DFT results

According to DFT (PBEsol), P substituting for Te (site 3 of 4) in MgCd5S2Te4 (P3m1) (1 in 12) has a substitutional energy of 1.26 eV.

According to PET-OMAD-S+D3(BJ) (machine-learned potential), As substituting for Sb (site 4 of 4) in Ga5Al2Sb7 (I-4m2) (1 in 14) has a substitutional energy of -0.28 eV.

At the PET-OMAD-S (machine-learned potential) level, Ga substituting for B in Pt3B2 (R-3c) (1 in 16) shows a substitutional energy of 0.21 eV.

According to optB88-vdW, tin at the gallium position in GaAl₂P₃ (#157) (1/6 substitution) (remark: doubtful: it includes the strain energy of another functional's geometry) has a substitutional energy of 1.85 eV.

At the DFT (PBEsol) level, arsenic at the selenium position (next to 4 Zn) in MgZn₂SSe₂ (#44) (1/10 substitution) shows a substitutional energy of 2.27 eV.

According to DFT (PBEsol), As substituting for Ge (site 1 of 2) in Fe2AlGe (Pm-3m) (1 in 8) has a substitutional energy of 0.08 eV.

According to DFT (PBEsol), magnesium at the copper position in Cu₂HgSnS₂Te₂ (#5) (1/8 substitution) has a substitutional energy of -1.22 eV.

At the DFT (PBEsol) level, tin at the antimony position in NiAs-type CoSb (#194) (1/16 substitution) shows a substitutional energy of 0.13 eV.

At the hybrid DFT (HSE06) level, N substituting for O in Ni3AuO (Pm-3m) (1 in 7) shows a substitutional energy of 0.94 eV.

At the SG4 level, sulfur at the tellurium position in Cd₂HgSe₂Te (#156) (1/4 substitution) shows a substitutional energy of -0.20 eV.

According to r²SCAN+rVV10, vanadium at the molybdenum position in Cu₂MoSe₄ (#121) (1/5 substitution) has a substitutional energy of -0.48 eV.

At the r²SCAN+rVV10 level, sulfur at the chlorine position in K₂MgCl₂I₂ (#139) (1/10 substitution) (remark: doubtful: it includes the strain energy of another functional's geometry) shows a substitutional energy of 2.79 eV.

According to hybrid DFT (HSE06), La substituting for Zr in Al4Zr2C5 (R-3m) (1 in 8) (remark: doubtful: it includes the strain energy of another functional's geometry) has a substitutional energy of 4.16 eV.

At the vdW-DF-cx level, thallium at the cadmium position in CdIn₂O₄ (#141) (1/4 substitution) (remark: doubtful: it includes the strain energy of another functional's geometry) shows a substitutional energy of 1.18 eV.

According to DFT (r2SCAN), aluminum at the germanium position (site 1 of 3) in RhGe₄ (#152) (1/24 substitution) has a substitutional energy of -0.69 eV.

At the DFT (PBEsol) level, oxygen at the sulfur position in ordered Cs₁.₅Rb₀.₅S (#115) (1/16 substitution) shows a substitutional energy of 0.55 eV.